First-principles data

Ru-substituted (Al site) asymmetric 52.2° Σ75 (3 -4 0)/(2 -11 10) boundary in RuAl (CsCl type), lowest-energy configuration found, 5.99 antisites/nm² by RPBE (remark: not checked against measurements) → segregation energy from a substitutional site in bulk RuAl (negative if bound) (mean per antisite atom) -0.66 eV
I substituting for one Al atom at a depth of 2.1 Å in Al/Ni-terminated NiAl(110) by rev-vdW-DF2 → height of I above the clean surface's top atoms -1.91 Å, displacement of I from the lattice site 0.22 Å, distance from I to the nearest Ni 2.50 Å, distance from I to the nearest Al 2.97 Å, Bader charge of I -0.24 e, largest displacement of a host atom 0.28 Å
otherwise clean Ge(001)-(2×1) surface, reaction SiH2* → SiH* + H* (decomposition of an adsorbed fragment; the group's H moves to a surface Ge atom that is two bonds from its site) bridging the two atoms of one dimer (Ge and Sn), 2.56 nm² slab cell by HSE06-D3(BJ)//r2SCAN+rVV10 (remark: not checked against measurements; the surface rearranged as it relaxed) → reaction energy 0.53 eV
reaction SiI* + H* → HI* + Si* on Si-terminated tetragonal MoSi2(112) precovered with 7.3 Si per nm², simulation cell of 1.24 nm² in the surface plane by harmonic transition-state theory on rev-vdW-DF2 (remark: this method missed its lab check on clean surfaces' barriers; an adsorbed state may be short-lived; the surface itself rearranges; the layer rearranges into a lower form than its reference; the search may have missed a lower arrangement of the layer; only an estimate, as no saddle converged) → log10 of the backward rate constant in s⁻¹ (300 °C, per site at unit coverages) 1.1
clean Ir(111) surface, surface Ir atom (bonded to 9 Ir, and to 2 C of the adsorbate; 0.2 Å above the adsorbate-free surface's top heavy atom) beside intact adsorbed CpH, at a coverage of 0.98/nm² by r2SCAN on r2SCAN+rVV10 geometries → Bader charge of Ir (ground state) 0.05 e, Bader charge of Ir (with the core hole, counting its charge) -0.11 e
amorphous Al2O3, one Ne atom by r2SCAN+rVV10 (remark: not checked against measurements; a learned potential made the glass) → solution energy at the lowest site (from the free gas, negative if bound, median over 5 cells) 0.14 eV, solution energy at the lowest site with zero-point energy (from the free gas, negative if bound, median over 5 cells) 0.17 eV
amorphous phase of InGaZnO4 (3 K/ps quench), O atom (bonded to 1 In and 2 Ga; 3.72 Å from the defect) at interstitial H (charge -1; as a hydroxyl; nearest metals In at 2.5 Å, Zn at 2.6 Å, In at 2.6 Å, Ga at 2.8 Å and Zn at 2.8 Å) by LAK on r2SCAN geometries (remark: such values missed their lab check; a learned potential made the glass; it may ionize in a larger cell; metals trap two of the electrons, and in HSE06 such forms are almost never as stable as charge +1) → quadrupole coupling C_Q of ¹⁷O 3.89 MHz
gas-phase reaction Mo((CH3)3CN)2Cl2 → Mo((CH3)3CN)(NH)Cl2 + CH3C(CH2)CH3 by rev-vdW-DF2//PBE0-D3(BJ) (remark: the same calculation in ωB97M-V missed its lab check on main-group barriers) → activation enthalpy at 298 K (one step) 216.1 kJ/mol
adsorbate-free Ge(001)-(2×1) strained biaxially by +1.5% in the surface plane, reaction SiH3CH3(g) → SiH2CH3* + H* (dissociative adsorption) at the two atoms of one dimer (bare Ge and bare Ge), 2.64 nm² slab cell by HSE06-D3(BJ)//r2SCAN+rVV10 (remark: r2SCAN+rVV10 missed its lab check on barriers) → activation barrier (from the adsorbed state) 0.70 eV, transition-state energy (relative to the separated reactants) 0.06 eV, reverse barrier 1.74 eV, overall barrier (largest rise from any state to a later one) 0.70 eV
aqueous [WO3(OH)]⁻, tetrahedral, singlet by B3LYP-D4/C-PCM with no outer waters → highest harmonic wavenumber 3773 cm-1
CF4 adsorbed on silicon (100)-(2×1) with one NH2 and one H on every dimer, the NH2 groups lined up on the same side of the row, adsorbed without dissociation, 0.85/nm² by ωB97M-V//r2SCAN+rVV10 (remark: not checked against measurements) → adsorption energy (negative if bound) -0.17 eV
Sr-doped tetragonal (P42/nmc) Hf0.5Zr0.5O2 with Sr on 6.25% of cation sites and compensating vacancies on 3.12% of O sites, polar-phase (111) in-plane lattice, ε_∥ = 0%, this phase in its lowest-energy epitaxial orientation, single quasirandom Hf15Zr15Sr2O62 supercell by r2SCAN+rVV10 (remark: the tetragonal cell is distorted, and is tetragonal only on average) → effective coordination number of O 3.4, mean bond length of O 2.151 Å
gas-phase dissociation Ni(EtCp)F⁻ → Ni(EtCp)⁻ + F by ωB97M-V//ωB97X-D3(BJ) (remark: not checked against measurements; the double hybrid and the other functionals disagree; a ground state's spin is unsure) → dissociation energy at 0 K 5.80 eV
gaseous InFI, name: fluoroiodoindium by ωB97X-D3(BJ) → Hirshfeld charge on the In atom 0.52 e, Hirshfeld charge on the F atom -0.37 e, Hirshfeld charge on the I atom -0.15 e, Hirshfeld spin population on the In atom 0.64, Hirshfeld spin population on the F atom 0.10, Hirshfeld spin population on the I atom 0.27
SiH2I2 adsorbed on bare NiSi(010), in the setting Pnma, whose b is the shortest axis, coverage 0.89 per nm², reacted: split into SiH2 (on Ni and Si), I (on Ni) and I (on Si), 2 I-Si bonds opened by r2SCAN+rVV10 (remark: not checked against measurements; the thin slab distorts; the surface is metastable, as it has a lower form; other products may be lower) → reactive adsorption energy from the gas (negative if exothermic) -3.16 eV
hydrogen-assisted abstraction MoO2Br2* + H* → MoO2Br* + HBr* on Mo(110) precovered with 10.7 H per nm², simulation cell of 1.12 nm² in the surface plane by harmonic transition-state theory on r2SCAN+rVV10//rev-vdW-DF2 (remark: the same calculation in rev-vdW-DF2 missed its lab check on clean surfaces' barriers; it may split as it lands; only an estimate, as no saddle converged; may be too fast, as any rise to the separated fragments isn't counted) → log10 of the forward rate constant in s⁻¹ (200 °C, per site at unit coverages) -16.7, log10 of the forward rate constant in s⁻¹ (300 °C, per site at unit coverages) -11.0, log10 of the forward rate constant in s⁻¹ (400 °C, per site at unit coverages) -7.1
amorphous Si4O5N2, reaction Si-N + HF → Si-F + H-N of one molecule with one Si-N bond, at one 1.84 Å bond picked for a low product, with the attacked Si bonded to 3 O and 1 N, and the leaving N to 3 Si at angles of 110° and 142° to the bond, before the molecule comes by r2SCAN+rVV10 (remark: a learned potential made the glass) → Bader charge of the attacked Si 3.19 e, Bader charge of the leaving N -2.26 e
amorphous SiO2 with 4.1 OH/nm², reaction Ru(PhEt)(Et-chd) → Ru(PhEt)* + Et-chd (Ru(PhEt)(Et-chd) = (1-ethyl-1,4-cyclohexadiene)(ethylbenzene)ruthenium) at a full inhibitor layer of (dimethylamino)trimethylsilane (bound by SiMe3(NMe2) + H* → SiC3H9* + C2H7N; 2.8 per nm²), A = 1.45 nm², P = 10 Pa by transition-state theory on optB88-vdW//r2SCAN+rVV10 (remark: not checked against measurements; a higher saddle may lie on the way; crowded by its periodic images; from a constrained structure, not a true saddle; one patch of a glass that a learned potential made; the constraint may raise the top; the slab has a lower form; the top is only rough; with estimated vibrations) → Arrhenius activation energy of the reaction from the adsorbed state (250 °C) 3.97 eV, log10 of the rate constant of the reaction from the adsorbed state in s⁻¹ (250 °C) -25.1
Si(OH)3-Cl + H3O⁺(aq) (acid hydrolysis, Si–Cl cleavage), plus 3 explicit H2O, etchant conc. 1 M, proceeding associatively by DLPNO-CCSD(T)/CBS//B3LYP-D4 plus ωB97M-V/SMD solvation (remark: this method missed its lab check; the change with temperature is unreliable; probably too high, as the hydronium must stay beside the bond) → log10 of the Eyring rate per bond in s⁻¹ (80 °C, 1 mol/L of etchant) 0.8, log10 of the Eyring rate per bond in s⁻¹ (160 °C, 1 mol/L of etchant) 1.1
the gas-phase dissociative electron attachment e⁻ + AlCl2(OMe) → AlCl(OMe)⁻ + Cl by B2GP-PLYP-D3(BJ)//ωB97X-D3(BJ) (remark: not checked against measurements) → thermochemical threshold energy at 0 K 3.12 eV
ZrO2 in the polar orthorhombic phase (space group Pca2_1, No. 29) with uncompensated V_O on 1.56% of O sites, zero external stress, Zr32O63 periodic cell, one domain, index 1 for the long axis and 3 for the polar axis, pointing along P relative to fluorite by r2SCAN+rVV10 (remark: not checked against measurements) → elastic constant C44 87 GPa, elastic constant C55 90 GPa, elastic constant C66 127 GPa
dissociative electron attachment to gas-phase AgCl(N2) yielding Ag(N2)⁻ + Cl by CCSD(T)//ωB97X-D3(BJ) (remark: not checked against measurements) → thermochemical threshold energy at 0 K 2.36 eV
aluminum at the coincidence-lattice interface of molybdenum (110) with the (0001) face of β-phase Si3N4, one solute atom per 1.05 nm², with Si3N4 strained 3.6% and 1.5% to fit a 15:2 surface-cell match at 19.5° rotation by PBEsol (remark: not checked against measurements; an idealized interface, with no sites tried inside the Si3N4) → segregation energy from a substitutional site in bulk Mo (negative if bound) (most stable site) -0.26 eV
interstitial H in amorphous In-Sn-Zn oxide (In:Sn:Zn = 3:1:2), charge +1, as a hydroxyl whose O is bonded to In at 2.16 Å, In at 2.36 Å, with the next O 2.09 Å from H by r2SCAN (remark: a learned potential made the glass; this method's wavenumbers just missed their lab check) → harmonic O-H stretch wavenumber 3538 cm-1, O-H bond length 0.978 Å, Bader charge of H 0.60 e
SiH2* dissociation into SiH* + H* on ScSi(010) (Sc/Si termination, c < a < b setting) by r2SCAN+rVV10//rev-vdW-DF2 (remark: the same calculation in rev-vdW-DF2 missed its lab check; the program warned about an electronic state; the barrier may be too low, as DFT didn't follow the whole path) → activation barrier from the adsorbed reactant 0.22 eV
gas-phase reaction Fe(EtCp)2 → Fe(EtCp) + EtCp by CCSD(T)//PBE0-D3(BJ) (remark: not checked against measurements; a ground state's spin is unsure) → bond dissociation enthalpy at 298 K 493.1 kJ/mol
wurtzite Al0.75Sc0.25N alloyed with Y at 8.33% of the cation sites, (0001) film, ε_xx = ε_yy = -3%, single SQS cell (Al32Sc12Y4N48) by r2SCAN (remark: not checked against measurements) → static permittivity perpendicular to c (at fixed strain) 9.51, static permittivity along c (at fixed strain) 11.75
single P impurity on a subsurface Co site 1.9 Å deep in ferromagnetic Co(0001) by RPBE on rescaled rev-vdW-DF2 geometries (remark: the same calculation in rev-vdW-DF2 missed its lab check on pure metals) → substitution energy (P taken from gaseous PH3 minus 3/2 H2, Co returned to ferromagnetic solid Co) -0.11 eV, segregation energy (from the like site 4.0 Å deep, negative if this site is favored) 0.19 eV
a free-standing (100) film of 6 cation layers cut from antipolar orthorhombic (Pbca) HfO2, indexed on a 10.0 × 5.2 × 5.0 Å cell, with 3 H2O taken up on each face per 26 Å² cell by HSE06 on r2SCAN+rVV10 geometries (remark: not checked against measurements) → energy relative to the bulk monoclinic (P21/c) phase and free H2O at 0 K -22.1 meV per cation, energy of the crystal that it was cut from relative to the bulk monoclinic (P21/c) phase 57.8 meV per cation
clean W(110) surface, O atom (bonded to C and Hf) of intact adsorbed Hf(OMe)4, at a coverage of 0.88/nm² by r2SCAN+rVV10 → bond length O-C 1.40 Å, bond length O-Hf 1.92 Å, height above the adsorbate-free surface's top heavy atom 3.9 Å
oxygen vacancy in amorphous mixed In–Ga oxide, metal ratio In:Ga = 1:2, 180-atom model no. 5 by HISS (remark: a learned potential made the glass; not checked against measurements) → transition level below conduction band (+2/0, between each charge's most stable site) 0.05 eV
an isolated pair of neutral Se and W atoms, lowest electronic state found by scalar-relativistic r2SCAN → highest occupied orbital energy (0.35 Å apart) -2.70 eV, highest occupied orbital energy (0.4 Å apart) -2.78 eV, highest occupied orbital energy (0.45 Å apart) -3.02 eV, highest occupied orbital energy (0.5 Å apart) -3.33 eV, highest occupied orbital energy (0.6 Å apart) -4.15 eV, highest occupied orbital energy (0.7 Å apart) -4.20 eV